bare Mo(110), surface Mo atom (bonded to 10 Mo, and to Cl and Si of the adsorbate; 0.1 Å above the adsorbate-free surface's top heavy atom) beside intact adsorbed SiH2Cl2, coverage 0.89 per nm² by r2SCAN+rVV10 (remark: at best metastable, as a reacted form is lower) → lower end of the Mo–Mo bond-length range 2.69 Å, upper end of the Mo–Mo bond-length range 3.19 Å, Mo–Cl bond length to the adsorbate 2.59 Å, Mo–Si bond length to the adsorbate 2.86 Å
underdense amorphous InGaZnO4 of density 5.53 g/cm³, Zn atom (with a share of the trapped electrons; neighbours O at 2.00, 2.07 and 2.21 Å; nearest metal Zn at 2.49 Å; 4.1 Å from the defect) at interstitial H (charge -1; as a hydroxyl; nearest metals Ga at 2.4 Å, Zn at 2.5 Å, Zn at 2.5 Å, Zn at 2.9 Å and Ga at 3.1 Å) by r2SCAN ΔSCF (remark: not checked against measurements; a learned potential made the glass; it may ionize in a larger cell; metals trap two of the electrons, and in HSE06 such forms are almost never as stable as charge +1; includes a lasting rearrangement of the glass; without the cell's charged background, about 0.2 eV higher per unit of positive charge) → Zn 2p core-level binding energy shift relative to the Zn average in the defect-free film -0.05 eV
amorphous SiO2 with 4.1 OH per nm², etch step (*O)3Si(OH) + HF(g) → (*O)3SiF + H2O(g) (HF replacing OH, with a neighbouring group of the surface as the proton's relay), at a site where one Si atom starts bonded to O at 1.60, O at 1.63, O at 1.64, O at 1.64 Å, 1.45 nm² cell by ωB97M-V//r2SCAN+rVV10 with a CCSD(T) cluster correction (remark: r2SCAN+rVV10 missed its lab check on barriers; one patch of a glass that a learned potential made; one site of one small amorphous model; the surface is metastable, as it has a lower form) → intrinsic barrier from the adsorbed state 1.60 eV, TS energy relative to separated reactants 1.07 eV, ETS − E_products(ads) 1.60 eV
second transition state in the aqueous cleavage of the Si-Si bond of Si(SiH3)F2-SiH3 (a cluster model of silicon) by water (helped by ethylenediamine), 3 further explicit waters, etchant at 1 mol/L, associative path; at this point: H transfer by ωB97M-V/SMD//B3LYP-D4 → Si(central)–Si(leaving) Wiberg index 0.92, IAO partial charge of the central Si 1.14 e, partial charge on the leaving silicon from intrinsic atomic orbital analysis 0.31 e
fourth transition state in the aqueous cleavage of the Ge-Si bond of Ge(SiH3)F2-SiH3 (a cluster model of SiGe) by F⁻, 3 further explicit waters, etchant at 1 mol/L, associative path; at this point: H transfer by ωB97M-V/SMD//B3LYP-D4 → IAO partial charge of the central Ge 1.44 e, partial charge on the leaving silicon from intrinsic atomic orbital analysis -0.14 e
CuAu-type As2GaIn, diffusion of interstitial Zn, an ordered alloy, path: the lowest for long-range travel within one plane, charge +2 by DFT-HSE06 (remark: a rival form or path lies close; not checked against measurements) → lowest principal value of the elastic dipole difference, saddle point minus orientation-averaged ground state (positive = expansive) -2.0 eV, intermediate principal component of the activation elastic dipole, saddle point minus orientation-averaged ground state (positive if it expands the crystal) -1.6 eV, largest eigenvalue of ΔPij = Pij(saddle) − ⟨Pij(ground state)⟩ averaged over orientations (positive for lattice expansion) -1.4 eV
AlLaSi2 (space group P-3m1), r2SCAN structure by LAK + Boltzmann transport with a constant mean free path (remark: the same calculation in r2SCAN missed its lab check; so anisotropic that a polycrystal's value can lie far from the mean) → apparent carrier concentration from the magnitude of the mean Hall coefficient at 295 K 0.458 ×10²² cm⁻³, Hall mobility per nm of mean free path at 295 K 5.46 cm²/Vs
gas-phase reaction [Hf(NEtMe)4]2 → 2 Hf(NEtMe)4 by PBE0-D3(BJ) (remark: not checked against measurements) → ΔH_diss(298 K) 47.6 kJ mol⁻¹, ΔS_rxn at 298 K and 1 bar 294 J/(mol K)
gaseous WH2Cl3⁺, singlet, cation of: trichlorodihydridotungsten by ωB97X-D3(BJ) → W Hirshfeld charge 0.67 e, Hirshfeld charge q(H) per atom 0.01 e, lowest Hirshfeld partial charge on any Cl atom 0.08 e, most positive chlorine Hirshfeld atomic charge 0.15 e
[Co(C2H3N4)(H2O)5]⁺(aq), octahedral, quartet, ligand bound by 1 ring N; ligand, in any protonation state: 3-amino-1,2,4-triazole by ωB97M-V/SMD//B3LYP-D4 with no outer waters → partial charge on Co from IAO population analysis 1.41 e, intrinsic atomic orbital charge on the 3-amino-1,2,4-triazole ligand -0.66 e, mean IAO partial charge on the H₂O ligands 0.05 e, most positive IAO partial charge among the hydrogen atoms 0.434 e, Co spin population 2.79
(10-10) surface of fluorinated wurtzite-type ZnO, 11.9 F atoms/nm², ligand transfer F* + AlCl2(CH3) → Cl* + AlFCl(CH3), which hands Cl to a top Zn atom (originally bonded to 4 F and 1 O), 1.34 nm² cell by transition-state theory on RPBE//r2SCAN+rVV10 (remark: r2SCAN+rVV10 missed its lab check on barriers; a higher saddle may lie on the way; a lower path may exist; the products lie above the transition state; the surface is metastable, as it has a lower form) → log10(k/s⁻¹) from the adsorbed state at 150 °C 10.1, log10(k/s⁻¹) from the adsorbed state at 250 °C 10.5, log10(k/s⁻¹) from the adsorbed state at 350 °C 10.8
GB diffusion of Se in the Σ5 (210)[001] symmetric tilt GB of fcc Ag by RPBE (remark: the same calculation in r2SCAN missed its lab check; may depend on the cell's width) → sum of migration energy along [001] and any defect formation energy 0.45 eV, sum of migration energy along [1-20] and any defect formation energy 0.55 eV, change in diffusion activation energy from bulk to boundary (direction of lowest activation energy) -0.52 eV, effective boundary activation energy with segregation, Qgb + E_seg, minus the bulk activation energy (lowest-Q direction) -0.91 eV
indium gallium oxide (amorphous, 3 In per 1 Ga), In atom (bonded to 6 O; 3.25 Å from the defect) at an O vacancy holding two H (charge +2; as one H on metal and a hydroxyl; the missing O was bonded to 3 In; nearest metals In at 1.8 Å, In at 2.2 Å, In at 2.3 Å, In at 3.7 Å and In at 3.7 Å) by LAK on r2SCAN geometries (remark: such values missed their lab check, which had only other elements; a learned potential made the glass) → QCC C_Q for In-115 143 MHz
vanadium-doped tetragonal HfO2 (P42/nmc), 12.5% of cation sites occupied by V, with compensating vacancies on 3.12% of cation sites, stress-free, one quasi-random Hf27V4O64 cell by DFT-r2SCAN (remark: not checked against measurements; the tetragonal cell is distorted, and is tetragonal only on average) → short lattice constant of the pseudocubic cell 5.039 Å, bpc (apc ≤ bpc ≤ cpc) 5.049 Å, maximum pseudocubic lattice parameter 5.254 Å
a free-standing (110) film of 6 cation layers cut from tetragonal (P42/nmc) HfO2, indexed on a 3.6 × 3.6 × 5.2 Å cell, with 1 HF taken up on each face per 26 Å² cell by LDA on r2SCAN+rVV10 geometries (remark: not checked against measurements; it may have no barrier to the lower form; sensitive to the arrangement of H; only metastable) → absolute electrostatic potential energy difference between the vacuum regions on either side of the slab 0.02 eV
a-Ga2O3, O atom (bonded to 3 Ga at 1.80 to 2.04 Å), defect-free, quenched sample 3 by HSE06 on r2SCAN geometries (remark: such values missed their lab check; a learned potential made the glass) → ¹⁷O quadrupole coupling constant (C_Q) 5.75 MHz
clean Si(001)-2×1, reaction GeH3Cl(g) → GeH3* + Cl* (dissociative adsorption; the two halves go to facing atoms of two dimer rows) at whichever two nearby dimer atoms give the lowest path (bare Si and bare Si), 2.36 nm² cell by r2SCAN+rVV10 (remark: not checked against measurements) → precursor-state adsorption energy before reaction (negative = bound) -0.64 eV, E_rxn at the most stable site found (product vs. separated reactants) -2.73 eV
CH3C(CH)O* → CH3C(C)O* + H* on Ru(10-15) by harmonic transition-state theory on optB88-vdW//rev-vdW-DF2 (remark: the same calculation in rev-vdW-DF2 missed its lab check on barriers) → log10 k_fwd (s⁻¹) at 200 °C 12.8, log10 k_fwd (s⁻¹) at 300 °C 12.8, log10 k_fwd (s⁻¹) at 400 °C 12.9, log10 of the site-normalized backward rate constant in s⁻¹ at unit coverages, 300 °C 5.2
SrTl (space group Pm-3m) by RPBE + Boltzmann transport with electron-phonon scattering (remark: the same calculation in r2SCAN missed its lab check) → phonon-limited electrical resistivity at 295 K 25.2 micro-ohm cm, electron mean free path λ at 295 K, from the ρλ product and the phonon-limited resistivity 5.59 nm
the gas-phase ion-pair formation e⁻ + Cr(OH)2 → Cr(OH)⁺ + OH⁻ + e⁻ by B2GP-PLYP-D3(BJ)//ωB97X-D3(BJ) (remark: not checked against measurements) → thermochemical reaction threshold ΔE(0 K) 9.91 eV
gas-phase reaction MgCp(OSiMe3) → MgCp + OSiMe3 by a collision-limit estimate on r2SCAN-D4//PBE0-D3(BJ) (remark: not checked against measurements) → log10 of the upper limit to the high-pressure-limit rate constant (s⁻¹) at 200 °C -31.4, log10 of the upper limit to the high-pressure-limit rate constant (s⁻¹) at 300 °C -22.5, log10 of the upper limit to the high-pressure-limit rate constant (s⁻¹) at 400 °C -16.2
the reaction SiCl2SiCl3* → SiCl3* + SiCl2* on Si-terminated NbSi2(10-12) by optB88-vdW//rev-vdW-DF2 (remark: the same calculation in rev-vdW-DF2 missed its lab check; the saddle has no imaginary mode on a rigid slab) → transition-state energy relative to the adsorbed reactant 0.53 eV
an isolated pair of neutral Sc and Rb atoms, lowest electronic state found, classical scattering by the repulsive part of the potential, by centre-of-mass energy by scalar-relativistic PBE0 (remark: not checked against measurements) → diffusion cross-section Q⁽¹⁾ at E = 100 eV 4.36 Å², diffusion cross-section Q⁽¹⁾ at E = 300 eV 2.54 Å², diffusion cross-section Q⁽¹⁾ at E = 1000 eV 1.26 Å², diffusion cross-section Q⁽¹⁾ at E = 3000 eV 0.605 Å²
aqueous C10H9N2⁺, singlet, protonated at ring N; ligand, in any protonation state: 2,2′-bipyridine by ωB97M-V/SMD//B3LYP-D4 with no outer waters → most negative donor-atom IAO charge -0.39 e, most positive IAO partial charge among the hydrogen atoms 0.375 e
Al2Lu (space group Fd-3m), Al–Lu vacancy pair by RPBE (remark: the same calculation in r2SCAN missed its lab check on diffusion in compounds) → effective defect formation energy in the stoichiometric compound at 300 °C 2.97 eV
Mo/Si-terminated A15 Mo3Si(100) roughened by a half-monolayer strip of its own atoms between two straight steps, steps about 14.7 Å apart, 143 Å² surface cell by PBEsol + Boltzmann transport (remark: the same calculation in r2SCAN missed its lab check on pure metals) → fraction of drift momentum lost in surface scattering, 1 - p (0 if specular) 0.509, (ρ_film − ρ0)·t/2 for a thick film with two identical surfaces, averaged over current directions 10.10 μΩ cm nm, Δρ·d per surface (thick-film limit, current along [010], parallel to the steps) 4.21 μΩ cm nm, (ρ − ρ_bulk)·t per surface of a thick film (current along [001], ⊥ steps) 15.88 μΩ cm nm
an isolated pair of neutral Y and Ir atoms, lowest electronic state found, positive if the Ir end is positive by scalar-relativistic r2SCAN → permanent dipole moment (PDM) at R = 1.4 Å -4.78 D, permanent dipole moment (PDM) at R = 1.5 Å -4.73 D, permanent dipole moment (PDM) at R = 1.6 Å -4.70 D, permanent dipole moment (PDM) at R = 1.8 Å -4.91 D, permanent dipole moment (PDM) at R = 2 Å -5.42 D
β-Si3N4(0001) passivated by 6.0 NH2 and 6.0 NH per nm², etch step (*N)SiF3 + H2O(g) + H2O(g) → *NH + H2O(g) + SiF3(OH)(g) (H2O breaking the last Si-N back bond, with a second H2O as the proton's relay; once the site has reacted with 2 HF; the site also has a dative bond), 1.50 nm² cell by rev-vdW-DF2//r2SCAN+rVV10 (remark: r2SCAN+rVV10 missed its lab check on barriers; a higher saddle may lie on the way; other bonds change too; the reference surface relaxed to a lower form) → intrinsic barrier from the adsorbed state 0.98 eV, TS energy relative to separated reactants -0.09 eV
gaseous MoCl5(SH)⁺, doublet, rearranged, cation of: pentachloro(sulfanyl)molybdenum by ωB97X-D3(BJ) → Mo Hirshfeld charge 0.68 e, lowest Hirshfeld partial charge on any Cl atom -0.01 e, most positive chlorine Hirshfeld atomic charge 0.07 e, Hirshfeld spin population ρ_spin(Mo) 0.76, lowest Hirshfeld spin population among the chlorine atoms 0.00, highest Hirshfeld spin population among the chlorine atoms 0.10
wurtzite AlN (space group P63mc), Ge on Al's site next to a vacancy of N, in its lowest form at each charge by DFT-HSE06 (remark: not checked against measurements) → relaxation volume in charge state +2 with the Fermi level at the valence band maximum 1.9 Å3, charge-state +2 relaxation volume, Fermi level pinned to the conduction band edge 15.9 Å3, slope of defect formation energy vs. (001) biaxial tensile strain, charge state +2, Fermi level at VBM 174 meV/%, strain sensitivity of the defect formation energy under [100] uniaxial tensile stress, signed minimum over orientations (q = +2, Fermi level at VBM) 47 meV/%, maximum strain derivative of the defect formation energy over orientations, uniaxial tension along [100], charge state +2, Fermi level at the VBM 69 meV/%
an isolated pair of neutral Fe and Zr atoms, lowest electronic state found, relative to the separate atoms by scalar-relativistic PBE0 (remark: not checked against measurements) → energy relative to the separated atoms at R = 0.25 Å 10585.0 eV, energy relative to the separated atoms at R = 0.3 Å 6953.1 eV, energy relative to the separated atoms at R = 0.35 Å 4619.2 eV, energy relative to the separated atoms at R = 0.4 Å 3210.5 eV, energy relative to the separated atoms at R = 0.45 Å 2302.9 eV, energy relative to the separated atoms at R = 0.5 Å 1679.7 eV
excess Co atom in non-crystalline TiO2, charge +3, mean over cells by DD-PBE0 on r2SCAN geometries (remark: not checked against measurements; a learned potential made the glass; an electronic state is unsure) → barrier to diffuse 10 Å from its lowest-energy site 2.14 eV